Q: What does r²SCAN give for ZnRu6Zr5 (space group Immm)?
A: The mean interband ε″ (800–2500 nm) is 26.

Q: What does r²SCAN give for Ga4Zn7La3 (space group C2/m)?
A: The ε2 at 3 eV excluding the intraband (Drude) term is 15 and the ε2 at 5 eV excluding the intraband (Drude) term is 7.4.

Task: estimate the r²SCAN result for Fe2YGeSi (space group I4mm).
Answer: spectral width of the hyperbolic regime 0.00 eV and mean interband ε″ (800–2500 nm) 27

Q: What does r²SCAN give for ZnIrMg2 (space group Pmmn)?
A: The spectral width of the hyperbolic regime is 0.00 eV and the mean interband ε″ (800–2500 nm) is 36.